Calculated properties

formula, space group, method, result, measured
molybdenum, -, r2SCAN, bulk modulus 272 GPa, bulk modulus = 272.5 GPa (300 K)
Ti2GaZn3, "R-3m, #166", r2SCAN, formation energy -0.33 eV/atom, -